Simulation summary

[PBE+D3] 2H-SiC (P6_3mc, No. 186) (remark: doubtful: it includes the strain energy of another functional's geometry): energy difference ΔE with respect to the Cm phase = -854.2 meV atom⁻¹
[MS2] cubic ordered Si0.5Sn0.5 (Fm-3m, No. 225) (remark: doubtful: it includes the strain energy of another functional's geometry): energy difference ΔE with respect to the Cm phase = 29.44 meV atom⁻¹
[r2SCAN meta-GGA] wurtzite GeC (P6_3mc, No. 186): energy difference ΔE with respect to the Cm phase = -400.6 meV atom⁻¹
[MACE-MPA-0 (machine-learned potential)] MgZnO2 (P3m1): energy difference ΔE with respect to the Cm phase = 1.26 meV atom⁻¹
[GFN1-xTB (tight binding)] zinc blende Si0.5Ge0.5: energy difference ΔE with respect to the Cm phase = 18.20 meV atom⁻¹
[MACE-MPA-0 (machine-learned potential)] trigonal ordered Ga0.5Al0.5As (P3m1, No. 156): energy difference ΔE with respect to the Cm phase = 0.24 meV atom⁻¹
[DFT-LDA] orthorhombic Ta2O5 (Pmmn, No. 59) (remark: doubtful: it includes the strain energy of another functional's geometry): energy difference ΔE with respect to the Cm phase = -17.89 meV atom⁻¹